When BaPtTe (P-6m2) is calculated with hybrid DFT (HSE06), the theoretical band gap is 0.00 eV. We ran HISS+SOC on Co2RhAl3 (Cmmm) (on the lattice of Ru2RhAl3) and found that its theoretical band gap is 0.00 eV. When InSb$_3$N$_2$As$_2$ (P3m1) is calculated with HSE12 (remark: doubtful: it relaxed to a cell whose proportions differ from the given one's by over 8%), the theoretical band gap is 0.65 eV. We ran hybrid DFT (HSE06) on LiAuH2 (R-3m) (+3% uniaxial strain along [0001]) and found that its theoretical band gap is 0.88 eV. We ran HSE12s on Ca$_2$La$_4$CoNi$_3$ (Cm) (ε$_{biax}$ = +2% in the (001) plane, all other strains zero) and found that its theoretical band gap is 0.00 eV. We ran hybrid DFT (HSE06) on Ta2Ti2CN (P3m1) and found that its theoretical band gap is 0.00 eV. We ran HISS on ordered Mg$_{0.5}$Zn$_{0.5}$Se (Cm) and found that its theoretical band gap is 3.42 eV. We ran hybrid DFT (HSE06) on KRb3Ag2Sb2 (Pm) and found that its theoretical band gap is 1.72 eV.